## an adlayer of atomic O on Al/Ni-terminated NiAl(110), 0.94 nm² cell
rev-vdW-DF2 results
remark: the surface itself rearranges; at best metastable in rev-vdW-DF2; may be far too high, as forms that rebuild the surface were set aside
work function at a coverage of 14.9 per nm²: 5.06 eV
average Bader charge per adsorbate at a coverage of 14.9 nm⁻²: -1.55 e

## gas-phase reaction BiCl2(NEtMe) → BiCl2 + NEtMe
CCSD(T)//PBE0-D3(BJ) results
remark: not checked against measurements
bond strength as the dissociation enthalpy at T = 298 K: 196.1 kJ mol⁻¹

## SiH4 adsorbed on the Cl-precovered Si-terminated C54-TiSi2(111) surface (10.3 Cl/nm²), 1.36 nm² cell
rev-vdW-DF2 results
remark: the surface itself rearranges; the layer rearranges into a lower form than its reference; the layer has a lower arrangement that the search missed; may include a further rebuilding of the surface
Bader charge on the adsorbate (net): 0.01 e
ΔΦ_ads: 0.00 eV
maximum harmonic vibrational wavenumber of the adsorbate: 2180 1/cm

## Re at the Σ13 (510)[001] symmetric tilt grain boundary in bcc Mo, one solute atom per 0.76 nm²
DFT-PBEsol results
remark: only its sign in r2SCAN was checked against measurements
Rice-Wang strengthening energy per solute atom (positive = strengthening, negative = embrittling), solute in its most stable site on either fracture surface: 0.13 eV

## pristine bixbyite In2O3(111) surface, reaction InCl3(NH3)2* + 3 H* (on O) → In vacancy holding 3 H + InCl3(NH3)2(g) at a top In atom (originally bonded to 5 O), 1.78 nm² cell
ωB97M-V//r²SCAN+rVV10 results
remark: not checked against measurements
desorption energy of the volatile etch product: 3.29 eV

## the gas-phase dissociation TaCl4(NSi2H6) → TaCl4 + NSi2H6
r²SCAN-D4//ωB97X-D3(BJ) results
remark: not checked against measurements
bond dissociation energy at 0 K: 3.77 eV

## gaseous Te(tBu)F, name: (tert-butyl)fluorotellurium
ωB97M-V//ωB97X-D3(BJ) results
remark: not checked against measurements
vertical ionization potential: 8.17 eV
first adiabatic ionization energy: 8.08 eV
vertical electron affinity (VEA): 0.20 eV
adiabatic electron affinity: 1.01 eV
negative-ion vertical detachment energy: 1.93 eV

## excess Mo atom in non-crystalline AlN, Fermi level at mid-gap
PBEsol on r²SCAN geometries results
remark: not checked against measurements; a learned potential made the glass
most stable charge state: 1 e

## a free-standing (011) film of 7 cation layers cut from non-polar orthorhombic (Pbcn) ZrO2, indexed on a 5.0 × 5.6 × 5.2 Å cell, bare
PBEsol on r²SCAN+rVV10 geometries results
remark: not checked against measurements; the Pbcn crystal isn't quite a minimum; the film left that phase as it relaxed, and what it became depends on the search
slab energy in excess of the bulk crystal divided by the total area of both surfaces: 1.436 J/m2
ΔE vs. bulk monoclinic (P21/c): 651.7 meV per cation
magnitude of the vacuum-level offset between the two faces: 0.00 eV

## CH2CHCH2* → CH2CHCH* + H* on Si-precovered Co/Si-terminated CoSi(100) (13.7 Si/nm²), 1.17 nm² cell
rev-vdW-DF2 results
remark: this method missed its lab check on clean surfaces' barriers; the barrier may be far too high, as the path may not begin at the reactant's lowest pose
ΔEa,app (covered − clean), with gas-phase reference states: 0.50 eV

## a-InGaZnO4 obtained at a quenching rate of 270 K ps⁻¹, Ga atom (neighbours O at 1.84, 1.85, 1.99 and 2.10 Å; nearest metal In at 2.98 Å; 2.04 Å from the defect) with the most spin in its sphere at an O vacancy (charge +1; the missing O was bonded to 2 In and 1 Ga; nearest metals Ga at 2.0 Å, In at 2.3 Å, In at 2.6 Å, Zn at 2.8 Å and In at 3.1 Å)
LAK on r²SCAN geometries results
remark: a learned potential made the glass; this form is never the stable one in HSE06
site-projected s spin magnetisation (PAW sphere): 0.046 electrons
np↑ − np↓ within the atomic PAW sphere: 0.040 electrons
d-orbital spin population in the atom's PAW sphere: 0.004 electrons

## one Cs atom on a free-standing pristine MoTe2 monolayer with the trigonal prismatic 1H structure, where it lands
r²SCAN+rVV10 results
remark: the spin state depends on the k-mesh
μ_Cs (Hirshfeld): 0.00 μB
total spin magnetic moment: 1 μB

## aqueous [Mn(OH)3(H2O)2]⁻ ion, trigonal bipyramidal, sextet
B3LYP-D4/C-PCM with 12 explicit outer waters results
mean bond length ⟨Mn–OH⟩: 2.079 Å
average Mn–Ow bond distance: 2.326 Å
mean number of solute–H···OH₂ hydrogen bonds to the outer waters: 6
⟨nHB⟩ accepted from outer-shell waters: 7

## amorphous HfO2 with no terminating surface groups, full inhibitor layer of aniline (bound by aniline → C6H6N* + H*), 1.19 nm² cell, 1.7 molecules per nm²
r²SCAN+rVV10 results
remark: one patch of a glass that a learned potential made; some protons have moved
mean interatomic distance of the N-Hf bonds to the surface: 2.24 Å
average Bader charge on each molecule's largest adsorbed fragment: -0.28 e
change in surface dipole moment per simulation cell from the uninhibited surface (positive when its positive end faces outward): 0.41 e Å

## short-circuited metal-ferroelectric-metal capacitor of P4mm PbTiO3(001) with RuO2-terminated SrRuO3(001) as the metal, 21 cation planes thick, ending in PbO, cubic perovskite SrRuO3 strained to fit the film, abrupt single-domain model
r²SCAN+rVV10 results
remark: the same calculation in HSE06 missed its lab check; carriers spilled into the film in r2SCAN+rVV10, so barriers and fields reflect a pinned band edge, not the interface
Schottky barrier for electrons ΦBn (P away from the contact): 1.38 eV
φBn at the interface where P points from the film into the electrode: -0.03 eV
depth of the valence-band maximum below the electrode Fermi level (P away from the interface): 0.62 eV
hole barrier height for polarization directed toward the interface: 2.03 eV

## Cu (Fm-3m, no. 225), free-standing (110) slab, 1.39 nm thick,, 11 atomic layers
DFT-r2SCAN results
electronic density of states at the Fermi energy, N(EF): 0.267 states/(eV atom)

## isolated system of one neutral sodium atom and one neutral scandium atom, lowest electronic state found, classical scattering by the repulsive part of the potential, by centre-of-mass energy
scalar-relativistic LDA results
remark: not checked against measurements
σMT(E = 100 eV): 2.86 Å²
σMT(E = 300 eV): 1.48 Å²
σMT(E = 1000 eV): 0.686 Å²
σMT(E = 3000 eV): 0.291 Å²

## OH-terminated amorphous TiO2 (4.1 OH nm⁻²), reaction C2H3O2* + H2O → AcOH + OH* at a full inhibitor layer of acetic acid (bound by AcOH + OH* → C2H3O2* + H2O; 4.1 per nm²), 1.46 nm² cell
r²SCAN+rVV10 results
remark: this method missed its lab check on layers' densities and losses; includes a rearrangement of the surface; one patch of a glass that a learned potential made
ΔE‡ (from the adsorbed state): 0.00 eV

## bare TiN(100), C atom (in C4F5; bonded to 2 C, and to Ti of the surface) of reacted hexafluorobutadiene (split into C4F5 (on Ti) and F (on Ti)), coverage 0.86 per nm²
r²SCAN on r²SCAN+rVV10 geometries results
remark: other products may be lower
ground-state partial charge on C from Bader analysis: 0.16 e
atoms-in-molecules (AIM) charge on C with the core vacancy present and its charge counted: -1.22 e
extra electrons in the adsorbate's Bader volumes with the core hole relative to the ground state (overestimate of charge transfer): 0.63

## gas-phase reaction Mg(dmap)2 → Mg(dmap) + dmap, dmap: 1-dimethylamino-2-propoxo
a collision-limit estimate on PBE0-D3(BJ) results
remark: not checked against measurements
common logarithm of an upper bound on the high-pressure-limit rate constant in s⁻¹ at 200 °C: -29.2
common logarithm of an upper bound on the high-pressure-limit rate constant in s⁻¹ at 300 °C: -20.3
common logarithm of an upper bound on the high-pressure-limit rate constant in s⁻¹ at 400 °C: -14.1

## clean W(110), reaction [C4H7O]* + Ru(tmm)(CO)3 → [C4H7O]Ru(tmm)(CO)2* + CO (Ru(tmm)(CO)3 = tricarbonyl(trimethylenemethane)ruthenium) at a full inhibitor layer of butanal (bound by butanal → C4H7O* + ½ H2; 4.0 per nm²), 1.48 nm² cell, gas at 10 Pa
transition-state theory on r²SCAN+rVV10 results
remark: not checked against measurements; from a constrained structure, not a true saddle; the final products' energy is unknown; with estimated vibrations
lg(r_net / s⁻¹) per site, competing pathways excluded, T = 150 °C: -33.1
lg(r_net / s⁻¹) per site, competing pathways excluded, T = 250 °C: -27.4
lg(r_net / s⁻¹) per site, competing pathways excluded, T = 350 °C: -23.5

## dissociative ionization of gaseous CuCl by electron impact to give Cu + Cl⁺ + 2 e⁻
PBE0-D3(BJ)//ωB97X-D3(BJ) results
remark: not checked against measurements
thermochemical reaction threshold ΔE(0 K): 16.59 eV

## Nb (Im-3m, no. 229), impurity-diffusion jump of one silicon atom into a neighboring niobium vacancy, 2.86 Å jump with fractional vector 0.5, 0.5, 0.5
RPBE + a wind-force scattering model results
remark: the same calculation in r2SCAN missed its lab check; its sign is often wrong in transition metals
electron-wind coefficient K = Z*_wind ρ for current along the jump (negative for a push along the electron flow): 73 μΩ·cm

## dicobalt hexacarbonyl tert-butylacetylene adsorbed on AlN(0001), with NH2 on three in four of the top Al atoms and NH3 on the rest, coverage 1.00 per nm², intact
ωB97M-V//r²SCAN+rVV10 results
remark: not checked against measurements; the slab has an unscreened polarization field
adsorption energy (negative if bound): -1.00 eV

## amorphous multicomponent oxide with In, Ga and Zn cations in a mole ratio of 3:1:2, In atom (bonded to 5 O and 1 H; to 6 O without the defect; 2.04 Å from the defect) at an O vacancy holding two H (charge +2; as one H on metal and a hydroxyl; the missing O was bonded to 2 In, 1 Ga and 1 Zn; nearest metals In at 2.0 Å, In at 2.2 Å, Ga at 2.2 Å, Zn at 2.9 Å and Ga at 3.4 Å)
HSE06 on r²SCAN geometries results
remark: such values missed their lab check, which had only other elements; a learned potential made the glass; the sign means little, as η is near 1
C_Q (e²qQ/h) of ¹¹⁵In: 195 MHz

## C1 Nb2 P1 (P63/mmc, no. 194), r2SCAN structure
PBEsol + Boltzmann transport with a constant relaxation time results
remark: the same calculation in r2SCAN missed its lab check on Hall coefficients for a constant mean free path
ordinary RH at 295 K (H ∥ a, low-field limit, negative if electron-like): -2.89 ×10⁻¹⁰ m³/C
low-field ordinary Hall coefficient RH at 295 K for B ∥ c: -1.59 ×10⁻¹⁰ m³/C
low-field ordinary Hall constant at 295 K, averaged over field directions (positive if hole-like): -2.46 ×10⁻¹⁰ m³/C

## binding of C3H4O4 to [SiO2(OH)2]²⁻ in water to give [Si(C3H2O4)(OH)4]²⁻, ligand, in any protonation state: malonate
ωB97M-V/C-PCM//B3LYP-D4 with no outer waters results
remark: not checked against measurements, and ωB97M-V/SMD's mean absolute error on binding constants is 8.1 log units
logarithm of the equilibrium constant (log_10 K) at 25 °C: 26.8

## [1-210](20-21) symmetric tilt GB (tilt axis, then GB plane) in hcp Zr
PBEsol + Landauer transport results
remark: the same calculation in r2SCAN missed its lab check
resistance-area product: 1.92 fΩ m²
average electron reflection coefficient: 50.0 %
specific Landauer conductance (per unit area): 0.2608 ×10¹⁵ S/m²

## amorphous multicomponent oxide with In, Ga and Zn cations in a mole ratio of 5:1:6, H atom (neighbours Zn at 1.63 Å (which has 3 O), Zn at 1.76 Å (4 O); nearest O at 2.37 and 2.42 Å) at interstitial H (charge 0; as H on metal; nearest metals Zn at 1.6 Å, Zn at 1.8 Å, Zn at 2.4 Å, Zn at 3.2 Å and Zn at 3.3 Å)
LAK on r²SCAN geometries results
remark: a learned potential made the glass; the structure isn't a minimum in HSE06; this form is never the stable one in HSE06
site-projected s spin magnetisation (PAW sphere): 0.076 electrons

## initially bare Si0.5Ge0.5(100), with buckled dimers (p(2×2)), after adsorbing 8.2 Br per nm², 1.23 nm² cell
r²SCAN+rVV10 results
remark: a rebuilt layer, which a real surface needn't reach; one random arrangement of the alloy; this method missed its lab check on level shifts
change in vacuum level on surface modification, aligned to the potential in the slab interior: 0.73 eV

## gas-phase ion-pair formation e⁻ + Co(C2Me2)(CO)(NO) → Co(C2Me2)(NO)⁻ + CO⁺ + e⁻, C2Me2: 2-butyne
PBE0-D3(BJ)//ωB97X-D3(BJ) results
remark: not checked against measurements
thermochemical reaction threshold ΔE(0 K): 14.39 eV

## SrZrO3 perovskite, (111) film at -2% biaxial strain, space group P21/c
r²SCAN+rVV10 results
remark: not checked against measurements
total-energy difference (strained minus stress-free cell): 49.5 meV per formula unit
average in-plane stress (tensile positive): -6.2 GPa